DFT results

Task: estimate the DFT (r2SCAN) result for an O atom (neighbours Ga at 1.79 Å (which has 4 O), Ga at 1.92 Å (5 O), In at 2.23 Å (4 O); 3.41 Å from the defect) at an O vacancy with one H 3.9 Å away (charge 0; as H on metal; the missing O was bonded to 1 In, 2 Ga and 1 Zn; the metals nearest to the vacant site are In at 2.0 Å, Zn at 2.3 Å, Zn at 2.4 Å, In at 2.6 Å and Zn at 3.5 Å) in low-density amorphous InGaZnO₄ (5.24 g/cm³) (remark: a learned potential made the glass; it may ionize in a larger cell; this form is never the stable one in HSE06).
Answer: atomic s spin population ρs in the PAW sphere 0.005 electrons and spin-up minus spin-down p occupancy of the atom's PAW sphere 0.032 electrons

Task: estimate the LAK on r²SCAN geometries result for an In atom (neighbours O at 2.02, 2.03, 2.09 and 2.13 Å; nearest metal Zn at 3.19 Å; 5.48 Å from the defect) at an O vacancy with one H 3.4 Å away (charge 0; as H on metal; the missing O was bonded to 1 Ga and 3 Zn; the metals nearest to the vacant site are Zn at 1.8 Å, Ga at 1.8 Å, Zn at 2.9 Å, Zn at 3.4 Å and Zn at 3.4 Å) in amorphous In-Ga-Zn oxide (In:Ga:Zn = 1:1:2) (remark: a learned potential made the glass; this form is never the stable one in HSE06).
Answer: atomic s spin population ρs in the PAW sphere 0.001 electrons, spin-up minus spin-down p occupancy of the atom's PAW sphere 0.001 electrons and local d spin magnetization in the PAW sphere 0.000 electrons

Q: What does DFT (r2SCAN) give for an O atom (neighbours Ga at 1.82 Å (which has 4 O), Ga at 2.04 Å (6 O), In at 2.17 Å (4 O); 4.14 Å from the defect) at an O vacancy holding one H (charge 0; as H on metal; the missing O was bonded to 2 In and 2 Zn; nearest metals Zn at 1.9 Å, In at 2.3 Å, In at 2.3 Å, Zn at 2.5 Å and Zn at 3.1 Å) in amorphous In-Ga-Zn oxide (In:Ga:Zn = 3:1:1) (remark: a learned potential made the glass; it may ionize in a larger cell; this form is never the stable one in HSE06)?
A: The atomic s spin population ρs in the PAW sphere is 0.009 electrons and the spin-up minus spin-down p occupancy of the atom's PAW sphere is 0.054 electrons.

Task: estimate the HSE06 on r²SCAN geometries result for a Ga atom (neighbours O at 1.82, 1.87, 1.94 and 1.97 Å; nearest metal Ga at 2.84 Å; 1.64 Å from the defect) at an O vacancy with one H 2.3 Å away (charge 0; as H on metal; the missing O was bonded to 3 Ga; the metals nearest to the vacant site are Ga at 1.6 Å, Ga at 1.7 Å, Ga at 1.9 Å, Zn at 3.2 Å and Ga at 3.3 Å) in Ga-Zn-O in the amorphous phase (Ga:Zn at. ratio 5:1) (remark: a learned potential made the glass; this form is never the stable one in HSE06).
Answer: atomic s spin population ρs in the PAW sphere 0.035 electrons, spin-up minus spin-down p occupancy of the atom's PAW sphere 0.037 electrons and local d spin magnetization in the PAW sphere 0.015 electrons

Q: What does DFT (r2SCAN) give for an O atom (neighbours Ga at 1.87 Å (which has 3 O), Ga at 1.88 Å (4 O), Zn at 1.90 Å (3 O); 2.89 Å from the defect) at an O vacancy holding one H (charge 0; as H on metal; the missing O was bonded to 2 Ga and 2 Zn; nearest metals Zn at 1.8 Å, Ga at 2.1 Å, Zn at 2.6 Å, Ga at 2.8 Å and Zn at 3.1 Å) in amorphous Ga-Zn oxide (Ga:Zn = 1:1) (remark: a learned potential made the glass; it may ionize in a larger cell; this form is never the stable one in HSE06)?
A: The atomic s spin population ρs in the PAW sphere is 0.015 electrons and the spin-up minus spin-down p occupancy of the atom's PAW sphere is 0.026 electrons.

Task: estimate the DFT (r2SCAN) result for a Ga atom (neighbours O at 1.80, 1.81, 1.90 and 1.96 Å; nearest metal Zn at 2.89 Å; 4.81 Å from the defect) at an O vacancy (charge +1; the missing O was bonded to 2 Ga and 1 Zn; nearest metals Ga at 1.7 Å, Zn at 2.3 Å, Ga at 3.1 Å, Ga at 3.3 Å and Ga at 3.4 Å) in Ga-Zn-O in the amorphous phase (Ga:Zn at. ratio 2:1) (remark: a learned potential made the glass; it may ionize in a larger cell; this form is never the stable one in HSE06).
Answer: atomic s spin population ρs in the PAW sphere 0.003 electrons, spin-up minus spin-down p occupancy of the atom's PAW sphere 0.001 electrons and local d spin magnetization in the PAW sphere 0.000 electrons

Task: estimate the HSE06 on r²SCAN geometries result for an H atom (neighbours In at 1.89 Å (which has 4 O), In at 2.06 Å (5 O), In at 2.20 Å (5 O); nearest O at 2.48 and 2.66 Å) at an O vacancy holding one H (charge 0; as H on metal; the missing O was bonded to 4 In; nearest metals In at 2.1 Å, In at 2.1 Å, In at 2.1 Å, In at 2.6 Å and In at 2.9 Å) in amorphous In-Ga-Zn oxide (In:Ga:Zn = 3:2:1) (remark: a learned potential made the glass; it may ionize in a larger cell; this form is never the stable one in HSE06).
Answer: atomic s spin population ρs in the PAW sphere 0.005 electrons

Q: What does DFT (r2SCAN) give for an In atom (neighbours O at 2.07, 2.08, 2.11, 2.14 and 2.19 Å; nearest metal Ga at 3.14 Å; 5.97 Å from the defect) at an O vacancy with one H 6.0 Å away (charge 0; as H on metal; the missing O was bonded to 1 In and 2 Ga; the metals nearest to the vacant site are In at 2.0 Å, Zn at 2.2 Å, Ga at 2.5 Å, Ga at 3.0 Å and In at 3.1 Å) in amorphous multicomponent oxide with In, Ga and Zn cations in a mole ratio of 2:3:1 (remark: a learned potential made the glass; this form is never the stable one in HSE06)?
A: The atomic s spin population ρs in the PAW sphere is 0.001 electrons, the spin-up minus spin-down p occupancy of the atom's PAW sphere is -0.002 electrons and the local d spin magnetization in the PAW sphere is 0.000 electrons.

Task: estimate the DFT (r2SCAN) result for an O atom (neighbours Zn at 2.00 Å (which has 4 O), Zn at 2.00 Å (4 O), Zn at 2.06 Å (4 O), Zn at 2.08 Å (3 O), Zn at 2.20 Å (4 O); 4.05 Å from the defect) at an O vacancy holding one H (charge 0; as H on metal; the missing O was bonded to 1 In and 3 Zn; nearest metals Zn at 1.7 Å, Zn at 2.0 Å, Zn at 2.2 Å, In at 2.7 Å and Zn at 3.2 Å) in In-Zn-O in the amorphous phase (In:Zn at. ratio 1:5) (remark: a learned potential made the glass).
Answer: atomic s spin population ρs in the PAW sphere 0.005 electrons and spin-up minus spin-down p occupancy of the atom's PAW sphere 0.083 electrons